Computed values

## Ag3AsS4 (space group P-43m), neutral Ag interstitial, 32-atom cell, from the pure elements
r2SCAN results
defect formation energy: 0.77 eV